According to HSE06 hybrid DFT, the complex formed by H at an interstitial site and H at an interstitial site (H_i–H_i) in HfO2 [Pca2_1, #29] (charge +1, spin 1/2, about C1 symmetry, nucleus: Hf with 7 O at 2.05 to 2.22 Å, 4.63 Å from the atom with the most spin) (remark: hardly checked against measurements for such a metal; this charge is never the stable one; the electron may be partly the host's own; the orbital term is left out, and may be large; the isotropic part lacks core polarization) has a hafnium-177 hyperfine interaction tensor eigenvalue closest to zero of 33.2 MHz, a hafnium-177 hyperfine interaction tensor eigenvalue with the middle absolute value of 34.7 MHz and a ¹⁷⁷Hf principal hyperfine coupling constant (largest in magnitude) of 36.8 MHz.